First-principles data

crystal	symmetry	functional	remark	result
triclinic Zn₄Si₄Bi₆SbP	P1	PET-OMat-S+D3(BJ) (machine-learned potential)	-	shear modulus (Hill average) 22.94 GPa; Young's modulus (Hill average) 59.47 GPa; highest zone-centre vibration of the computed cell 398.7 cm⁻¹; energy of mixing from Zn2Si2Bi3Sb and Zn2Si2Bi3P in the C2 structure 7.599 meV/atom; Poisson's ratio (Hill average) 0.296; longitudinal speed of sound in a polycrystal 3.485 km/s
BaAl2S2Se2	Cccm	PET-OMat-S (machine-learned potential)	-	shear modulus (Hill average) 17.58 GPa; Young's modulus (Hill average) 43.85 GPa; Poisson's ratio (Hill average) 0.247
rhombohedral ordered Sn₀.₄Ge₀.₆Te	R3m	LDA	-	shear modulus (Hill average) 30.35 GPa; Young's modulus (Hill average) 73.84 GPa; elastic constant C11 99.33 GPa; elastic constant C12 19.56 GPa
YScTe4	C2/c	PET-MAD-S 1.6 (machine-learned potential)	-	shear modulus (Hill average) 17.62 GPa; Young's modulus (Hill average) 45.53 GPa; highest zone-centre vibration of the computed cell 220.3 cm⁻¹; energy of mixing from ScTe2 and YTe2 in the Immm structure -16.76 meV/atom; Poisson's ratio (Hill average) 0.292; longitudinal speed of sound in a polycrystal 3.276 km/s
rhombohedral AuSn₂Bi intermetallic	R-3m	PET-OMat-S (machine-learned potential)	-	shear modulus (Hill average) 20.46 GPa; Young's modulus (Hill average) 54.57 GPa; elastic constant C11 86.19 GPa; elastic constant C12 44.48 GPa; elastic constant C13 36.89 GPa; elastic constant C33 83.31 GPa
Cs2SrZn2S4	C2/m	GGA-PBEsol	-	shear modulus (Hill average) 17.70 GPa; Young's modulus (Hill average) 43.93 GPa; Poisson's ratio (Hill average) 0.241; longitudinal speed of sound in a polycrystal 3.521 km/s; transverse speed of sound in a polycrystal 2.057 km/s
CaLa2HfO6	P21/c	SevenNet-l3i5 (machine-learned potential)	-	shear modulus (Hill average) 60.57 GPa; Young's modulus (Hill average) 156.7 GPa; Poisson's ratio (Hill average) 0.294; longitudinal speed of sound in a polycrystal 5.571 km/s; transverse speed of sound in a polycrystal 3.010 km/s; elastic Debye temperature 408.1 K
monoclinic Ga₃In₃SeTe₅	Cm	PET-OMAD-S+D3(BJ) (machine-learned potential)	-	shear modulus (Hill average) 14.80 GPa; Young's modulus (Hill average) 37.76 GPa; Poisson's ratio (Hill average) 0.276
cubic CaY₂O₄ (calcium yttrium oxide)	Fd-3m	GGA-PBEsol	-	shear modulus (Hill average) 48.61 GPa; Young's modulus (Hill average) 128.5 GPa; elastic constant C11 165.9 GPa; elastic constant C12 97.02 GPa; elastic constant C44 61.25 GPa; Poisson's ratio (Hill average) 0.322
orthorhombic La₂OSe₂	Cmc2₁	GGA-PBEsol	-	shear modulus (Hill average) 27.71 GPa; Young's modulus (Hill average) 73.37 GPa; Poisson's ratio (Hill average) 0.324; longitudinal speed of sound in a polycrystal 4.147 km/s; transverse speed of sound in a polycrystal 2.117 km/s
trigonal Sc₇Hf₂ intermetallic	P-31m	PET-OMAD-S (machine-learned potential)	-	shear modulus (Hill average) 27.28 GPa; Young's modulus (Hill average) 70.83 GPa; elastic constant C11 100.9 GPa; elastic constant C12 40.48 GPa; elastic constant C13 33.74 GPa; elastic constant C33 108.5 GPa
Ag2MnSnBr6	R-3	PET-OMat-S (machine-learned potential)	-	shear modulus (Hill average) 8.17 GPa; Young's modulus (Hill average) 22.25 GPa; elastic constant C11 39.21 GPa; elastic constant C12 20.53 GPa; elastic constant C13 21.15 GPa; elastic constant C33 38.07 GPa
Cd3Hg2SeTe4	Imm2	GGA-PBEsol	-	shear modulus (Hill average) 14.00 GPa; Young's modulus (Hill average) 37.91 GPa; Poisson's ratio (Hill average) 0.354; longitudinal speed of sound in a polycrystal 3.046 km/s; transverse speed of sound in a polycrystal 1.449 km/s; elastic Debye temperature 151.2 K
orthorhombic ZnGeSbP	I2₁2₁2₁	PET-OMat-S (machine-learned potential)	-	shear modulus (Hill average) 29.95 GPa; Young's modulus (Hill average) 76.00 GPa; highest zone-centre vibration of the computed cell 313.9 cm⁻¹; energy of mixing from ZnGeP2 and ZnGeSb2 in the I-42d structure 60.41 meV/atom; Poisson's ratio (Hill average) 0.269; longitudinal speed of sound in a polycrystal 4.414 km/s
monoclinic NaAlSe₂ (sodium aluminum selenide)	C2/m	PET-MAD-S 1.6 (machine-learned potential)	-	shear modulus (Hill average) 7.14 GPa; Young's modulus (Hill average) 19.13 GPa; Poisson's ratio (Hill average) 0.339; longitudinal speed of sound in a polycrystal 3.232 km/s; transverse speed of sound in a polycrystal 1.596 km/s; elastic Debye temperature 170.2 K
orthorhombic Hf₃TaNi₂ intermetallic	Fmm2	SevenNet-l3i5 (machine-learned potential)	-	shear modulus (Hill average) 29.57 GPa; Young's modulus (Hill average) 83.58 GPa; Poisson's ratio (Hill average) 0.413; longitudinal speed of sound in a polycrystal 3.872 km/s; transverse speed of sound in a polycrystal 1.488 km/s; elastic Debye temperature 194.3 K
rhombohedral Ta₃Mo₄ intermetallic	R-3m	EAM (force field)	-	shear modulus (Hill average) 94.74 GPa; Young's modulus (Hill average) 249.6 GPa; elastic constant C11 361.9 GPa; elastic constant C12 168.7 GPa; elastic constant C13 158.5 GPa; elastic constant C33 357.9 GPa
tetragonal ordered InAs₀.₂Sb₀.₈	I-4	GGA-PBEsol	-	shear modulus (Hill average) 21.15 GPa; Young's modulus (Hill average) 54.87 GPa; elastic constant C11 68.74 GPa; elastic constant C12 30.61 GPa; elastic constant C13 35.66 GPa; elastic constant C33 64.07 GPa
monoclinic GaAl₂InP₃As	Pm	HSE	-	shear modulus (Hill average) 45.15 GPa; Young's modulus (Hill average) 113.8 GPa; energy of mixing from InGa3P3As and InAl3P3As in the Pm structure -1.983 meV/atom; Poisson's ratio (Hill average) 0.260; Vickers hardness (empirical estimate) 6.818 GPa; longitudinal speed of sound in a polycrystal 6.061 km/s
orthorhombic Cr₂Co₃Ir₃ intermetallic	Fmmm	MACE-MPA-0 (machine-learned potential)	-	shear modulus (Hill average) 165.7 GPa; Young's modulus (Hill average) 405.6 GPa; highest zone-centre vibration of the computed cell 252.4 cm⁻¹; Poisson's ratio (Hill average) 0.224; longitudinal speed of sound in a polycrystal 5.750 km/s; transverse speed of sound in a polycrystal 3.429 km/s
cubic Hf₄AgAu₃Cu₁₆ intermetallic	P-43m	MACE-MPA-0 (machine-learned potential)	-	shear modulus (Hill average) 63.75 GPa; Young's modulus (Hill average) 167.0 GPa; highest zone-centre vibration of the computed cell 299.9 cm⁻¹; energy of mixing from HfAuCu4 and HfAgCu4 in the F-43m structure -1.061 meV/atom; Poisson's ratio (Hill average) 0.310; longitudinal speed of sound in a polycrystal 4.387 km/s
rhombohedral ScFe₆Ge₄ (scandium iron germanide)	R-3m	PET-OMat-S (machine-learned potential)	not the ground state	shear modulus (Hill average) 61.49 GPa; Young's modulus (Hill average) 158.9 GPa; elastic constant C11 232.4 GPa; elastic constant C12 76.59 GPa; elastic constant C13 64.75 GPa; elastic constant C33 268.8 GPa
trigonal HfZrNb₂N₄ (hafnium zirconium niobium nitride)	P3m1	PET-MAD-S 1.6 (machine-learned potential)	-	shear modulus (Hill average) 176.8 GPa; Young's modulus (Hill average) 426.2 GPa; elastic constant C11 488.1 GPa; elastic constant C12 143.8 GPa; elastic constant C13 91.05 GPa; elastic constant C33 544.5 GPa
rhombohedral Fe₈Al₃ intermetallic	R-3m	EAM (force field)	-	shear modulus (Hill average) 71.46 GPa; Young's modulus (Hill average) 184.0 GPa; elastic constant C11 248.1 GPa; elastic constant C12 98.23 GPa; elastic constant C13 83.85 GPa; elastic constant C33 268.0 GPa